First-principles data

We ran r2SCAN+rVV10 on monoclinic (P21/c) ZrO2 with Si on 3.12% of the cation sites and Ti on 3.12% of the cation sites (stress-free, one quasi-random Zr30SiTiO64 cell) and found that its angle between the a and c axes of the monoclinic cell (β) is 99.7 deg and its V per cation is 35.00 Å^3.
We ran r2SCAN+rVV10 on monoclinic Hf0.75Zr0.25O2 (P21/c) alloyed with Ti at 3.12% of the metal sites (0 GPa, Hf23Zr8TiO64 quasirandom supercell, single configuration) and found that its angle between the a and c axes of the monoclinic cell (β) is 99.3 deg and its V per cation is 34.29 Å^3.